According to PBEsol ΔSCF on r²SCAN+rVV10 geometries, a Br atom (bonded to H, and to Hf of the surface) of intact adsorbed HBr on fluorinated monoclinic HfO2(001), with 7.6 bridging F per nm² (coverage 0.95 per nm²) (remark: its lab check passed, but had no case like this; one of several forms of this termination; the surface is metastable, as it has a lower form; at best metastable, as a reacted form is lower) has a Br 3d5/2 binding energy (referenced to the vacuum level of the adsorbate-free surface, calibrated to one measured line) of 76.88 eV.
At the DFT-r2SCAN level, interstitial Cl in Ni2Al3 [P-3m1] (under 1 bar of Cl2, if no compound forms) (remark: not checked against measurements; the lowest interstitial has a host atom off its site, which may take a high barrier to reach; in the undisturbed crystal it would dissolve less, bind to vacancies much more strongly and perhaps move faster) shows a log₁₀ solubility of Cl (Cl/host atomic ratio) at 100 °C of -31.2, a log₁₀ solubility of Cl (Cl/host atomic ratio) at 400 °C of -19.0 and a log₁₀ solubility of Cl (Cl/host atomic ratio) at 800 °C of -13.3.
At the DFT-HSE06 level, a substitutional F impurity at the O site paired with a substitutional F impurity at the O site in sinoite (disilicon dinitride oxide) (charge -1, spin 1/2, about Cs symmetry, nucleus: N with 3 Si at 1.71 to 1.80 Å, 1.8 Å from the atom with the most spin, mean of 2 alike) (remark: this charge is never the stable one) shows a ¹⁴N HFC principal value Aii (lowest in magnitude) of 17.4 MHz, an intermediate-magnitude principal value of the ¹⁴N hyperfine tensor of 17.5 MHz, a largest-magnitude principal component of the nitrogen-14 hyperfine interaction of 23.9 MHz and a core-polarization contribution to the ¹⁴N isotropic hyperfine coupling constant of -1.65 MHz.
At the r²SCAN on HSE06 geometries level, a substitutional Ca impurity at the Al site paired with a substitutional N impurity at the O site in alpha-aluminum(III) oxide (charge +1, spin 1/2, about C1 symmetry, nucleus: O with 4 Al at 1.82 to 2.02 Å, 2.71 Å from the atom with the most spin) (remark: this charge is never the stable one; in a test radical the isotropic part was over 25% off the all-electron value) shows a ¹⁷O A_iso of -6.36 MHz and an anisotropic ¹⁷O hyperfine coupling constant b (A∥ = a + 2b) of -4.31 MHz.
According to r²SCAN+rVV10, the band of the O-H stretch of OH bonded to Ga (one mode per cell) at the reacting site after the step O-SiH2(NEt2)* + H2O → O-SiH2(OH)* + HNEt2 (earlier: SiH2(NEt2)2 binds at O-H and loses NEt2 as HNEt2) on amorphous InGaZnO₄ surface model (OH coverage = 6.9 nm⁻²) (computational cell 1.2 nm² in area) (remark: not checked against measurements; one small patch, and a learned potential made the glass; the product may have lower forms) has an integrated IR absorption intensity per cell, polarised along the surface normal of 2.5 km/mol.
At the ωB97M-V/SMD//B3LYP-D4 with no outer waters level, the aqueous conversion of [NbO(H3SiO4)2(OH)(H2O)2] (distorted octahedral, singlet, ligand bound by 2 O, protonated at O ×6) to [NbO(H3SiO4)2(OH)(H2O)] (square pyramidal, singlet, ligand bound by 2 O, protonated at O ×6) (balanced by liquid water; ligand, in any protonation state: silicate) (remark: not checked against measurements) shows a standard Gibbs energy change (ΔG°, 25 °C) of 7.2 kJ mol⁻¹.
According to PBEsol on r²SCAN geometries, Ta-site Pt in amorphous Ta₅₀N₃₂O₁₈ (averaged over sites) (remark: not checked against measurements; a learned potential made the glass; other atoms move most in some hops; sites were chosen for an easy hop of the host's atom) has a vacancy-mediated migration barrier into an adjacent Ta vacancy of 2.86 eV.
At the r²SCAN on HSE06 geometries level, a substitutional Ag impurity at the Ti site in tetragonal strontium titanium trioxide [I4/mcm] (charge -2, spin 1/2, about Ci symmetry, nucleus: Ti with 6 O at 1.80 to 2.02 Å, 3.89 Å from the atom with the most spin, mean of 2 alike) (remark: hardly checked against measurements for such a metal; some of the distortion may be the host's own; in a test radical the isotropic part was over 25% off the all-electron value) shows a ⁴⁷Ti Fermi contact term a_iso of -4.55 MHz and an A_dip(⁴⁷Ti) (A∥ = A_iso + 2A_dip) of -0.96 MHz.
At the harmonic transition-state theory on optB88-vdW//rev-vdW-DF2 level, the reaction Co(tmeda)Cl2* → Co(tmeda)Cl* + Cl* on Co/Si-terminated CoSi(100) precovered with 2.6 N(CH3)2 per nm² (1.56 nm² cell, tmeda: tetramethylethylenediamine) (remark: the same calculation in rev-vdW-DF2 missed its lab check on clean surfaces' barriers; an adsorbed state may be short-lived; no saddle was found on the path; may be too fast, as any rise to the separated fragments isn't counted) shows a log10 k_fwd (s⁻¹) at 200 °C of 13.0, a log10 k_fwd (s⁻¹) at 300 °C of 13.1 and a log10 k_fwd (s⁻¹) at 400 °C of 13.1.
According to LAK on r²SCAN geometries, an O atom (bonded to 2 Ga and 2 Zn; 3.20 Å from the defect) at interstitial H (charge +1; as a hydroxyl; nearest metals Ga at 2.3 Å, Zn at 2.4 Å, Zn at 2.8 Å, Ga at 3.0 Å and Ga at 3.3 Å) in amorphous Ga-Zn-O with Ga:Zn = 5:1 (remark: such values missed their lab check; a learned potential made the glass) has a nuclear quadrupole coupling constant C_Q of ¹⁷O of -2.81 MHz.
According to DD-PBE0 on HSE06 geometries, a substitutional C impurity at the O site paired with a substitutional Ta impurity at the Zr site in monoclinic zirconium(IV) oxide (charge 0, spin 1/2, on the O site with 4 Zr at a mean 2.21 Å, about C1 symmetry, nucleus: Ta with 6 O at 1.95 to 2.28 Å and 1 C at 2.04 Å, part of the defect, 2.04 Å from the atom with the most spin) (remark: transition-metal guests' couplings missed their lab check; this charge is never the stable one; the isotropic part lacks core polarization) has a ¹⁸¹Ta anisotropic hyperfine parameter b (A∥ = a + 2b) of 3.33 MHz.
At the r²SCAN on r²SCAN+rVV10 geometries level, a surface Mo atom (bonded to 10 Mo, and to N of the adsorbate; 0.1 Å above the adsorbate-free surface's top heavy atom) beside intact adsorbed SiH3(NMe2) on bare Mo(110) (coverage 0.89 per nm²) (remark: at best metastable, as a reacted form is lower) shows a Q_Bader of Mo (ground state) of 0.28 e and a final-state Bader charge of Mo, including the core-hole charge of -0.19 e.
At the DLPNO-CCSD(T)/CBS//B3LYP-D4 plus ωB97M-V/SMD solvation with no outer waters level, the aqueous equilibrium [Sb(C2H4NO2)(OH)2(H2O)] + C2H5NO2 ⇌ [Sb(C2H4NO2)2(OH)(H2O)] + H2O (ligand, in any protonation state: glycinate) (remark: not checked against measurements, and ωB97M-V/SMD's mean absolute error on binding constants is 9.3 log units) shows a log10(Keq) at T = 25 °C of -1.6.
At the HSE06-D3(BJ)//r²SCAN+rVV10 level, the ligand transfer F* + HBr → Br* + HF, which hands Br to a top Al atom (originally bonded to 5 F) on alpha-AlF₃ (011̄2), 5-fold coordinated site (periodic surface cell, 1.92 nm² in area) (remark: not checked against measurements; the ligand ends on another atom) shows an energy of reaction between the separated reactants and the separated products of 0.24 eV.
According to LAK with a full core hole on r²SCAN geometries, an O atom (neighbours Ga at 1.81 Å (which has 4 O), Ga at 1.91 Å (5 O), Zn at 1.99 Å (4 O)) in amorphous Ga-Zn-O with Ga:Zn = 2:1 (quenched sample no. 4, free of defects, convolved with a 1 eV broadening function, energies calibrated on the observed peak of ZnO) (remark: not checked against measurements; a learned potential made the glass) has an O K-edge absorption intensity at the top of peak 1 of 4 (as a cross section) of 1.01 Mb, an O K-edge absorption cross section at the 2nd of 4 peaks of 0.99 Mb, an O K-edge XANES peak cross-section (peak 3 of 4) of 0.75 Mb and an O K-edge XAS peak cross-section (peak 4 of 4) of 0.57 Mb.
At the r²SCAN ΔSCF on r²SCAN+rVV10 geometries level, an O atom (bonded to C; O-C 1.17 Å; one of 3 alike) of intact adsorbed Mo(CO)6 on bare Pt(111) (coverage 0.94 per nm²) (remark: its lab check passed, but had no case like this; at best metastable, as a reacted form is lower) shows an O 1s core-level binding energy (CLBE, Fermi-level reference, aligned to one measured peak) of 531.31 eV.
At the HSE06-D3(BJ)//r²SCAN+rVV10 level, the etch step (*O)3Si(OH) + HF(g) → (*O)2SiF(OH) + *OH (HF breaking the Si-O back bond, with a neighbouring group of the surface as the proton's relay) on α-quartz SiO2(10-10) with 7.6 vicinal silanols per nm² (1.31 nm² cell) (remark: not checked against measurements) shows an adsorption energy E_ads before reaction (negative = exothermic) of -0.64 eV, an E(product) − E(separated reactants) of -0.06 eV and a relative energy of the product at the best site found (separated reactants as zero) of -0.31 eV.
At the DFT-PBEsol level, the band of the antisymmetric Si-C stretch of CH3 bonded to Si (mixed with the rock of CH3 bonded to Si; the lower in wavenumber of 2 such; one mode per cell) at the reacting site after the step SiMe3Cl → SiMe3* + Cl* on bare Si(100), with buckled dimers (p(2×2)) (1.2 nm² cell) (remark: the product may have lower forms) shows an average length of the stretching bonds of 1.879 angstrom.
At the rev-vdW-DF2 level, an isolated Mn adatom on fully H-terminated diamond(111), one H per top C atom (remark: the same calculation in r2SCAN+rVV10 missed its lab check on metal adatoms) shows an atomic adsorption energy with respect to the isolated atom (negative means binding) of -0.158 eV.
At the HSE06 (partly with r²SCAN force constants) + T-matrix level, a substitutional Hf impurity at the C site in 3C-carborundum (q = +2, Hf displaced from the lattice site on relaxation, similar to a vacancy–interstitial complex) (remark: not checked against measurements; the defect's scattering is probably a little low; a charged defect's resonance can depend on the cell's size; from a small supercell, whose images affect the defect strongly) shows a lowest resonant phonon-scattering frequency, sharp or broad, from the scattering phase shifts of 3.8 THz.
According to CCSD(T)//ωB97X-D3(BJ), gaseous VHEt3 (name: triethylhydridovanadium) (remark: not checked against measurements) has a vertical ionization energy of 7.11 eV, an adiabatic ionization potential with rearrangement of the cation of 5.68 eV, a vertical electron affinity of 0.98 eV, an electron affinity (adiabatic) of 1.56 eV and a VDE (anion) of 1.91 eV.
According to rev-vdW-DF2, the band of the rock of NH2 bonded to Si (the higher in wavenumber of 2 such; one mode per cell) at the reacting site after the step N-H* + Hf(NMe2)4 → N-Hf(NMe2)3* + HNMe2 on amorphous Si3N4 with 4.3 NH2 and 4.3 NH per nm² (1.2 nm² cell) (remark: not checked against measurements; one small patch, and a learned potential made the glass; the product may have lower forms) has an integrated IR absorption intensity per cell, polarised along the surface normal of 13 km/mol.
At the PBEsol on rescaled r²SCAN geometries level, a free-standing 0.71 nm thick (111) film of scandium trialuminide [Pm3̄m] (3-layer slab at 300 K, current in the [12̄1] direction) (remark: not checked against measurements; very sensitive to the Fermi level) shows a ballistic-limit G/W of 2.51 G₀/nm, a conductance per unit cross-section in the ballistic limit of 0.276 ×10¹⁵ S/m², a conductance per unit cross section relative to bulk in the ballistic limit of 0.487 and a σ/σ_bulk in the constant relaxation time approximation with τ = τ_bulk of 0.176.
At the DD-RSH-CAM level, a substitutional vanadium impurity at the Y site in YAG (yttrium aluminium garnet) shows a minimum V–O interatomic distance in charge state -1 of 2.17 angstrom, an off-center distance of the V dopant, charge state -1 of 0.44 angstrom, a minimum V–O interatomic distance in charge state -2 of 2.18 angstrom and an off-center distance of the V dopant, charge state -2 of 0.10 angstrom.